Calculated properties

At the DFT (PBEsol) level, Cu2In2S3Te in C2, No. 5 (remark: doubtful: the gap is so narrow that the bands may be crossed or inverted) shows a calculated energy band gap of 0.04 eV.

According to DFT-LDA, selenium(IV) oxide in Ama2, No. 40 (remark: doubtful: it includes the strain energy of another functional's geometry) has a formation energy of -0.91 eV/atom. As measured, SeO2 (tetragonal, P42/mbc) has a formation enthalpy of -225.4 kJ/mol (298.15 K).